First-principles data

crystal	system	theory	remark	result
disordered RuO2 layer on Ru(0001), with 3.8 OH per nm² (a model of ruthenium's native oxide)	MoCl5 adsorbed on a full inhibitor layer of 3-hexyne (bound by hexyne → C6H10*; 0.6 per nm²), 1.57 nm² cell	r²SCAN+rVV10	its electronic state is in doubt; one patch of a glass that a learned potential made	shortest distance from the molecule's Cl to the surface's Ru 2.30 Å; shortest distance from the molecule's Mo to the surface's O 1.89 Å; height of the precursor's Mo above the undisturbed layer's top heavy atom -1.3 Å; net Bader charge of the adsorbed molecule -0.32 e
clean Ru(0001) surface	HfCl4 adsorbed on a full inhibitor layer of imidazole (bound by imidazole → C3H3N2* + ½ H2; 4.4 per nm²), less one molecule per cell,, cell footprint 1.57 nm²	r²SCAN+rVV10	-	shortest distance from the molecule's Cl to the surface's Ru 2.46 Å; shortest distance from the molecule's Hf to an inhibitor's N 2.27 Å; height of the precursor's Hf above the undisturbed layer's top heavy atom -0.1 Å; net Bader charge of the adsorbed molecule -0.02 e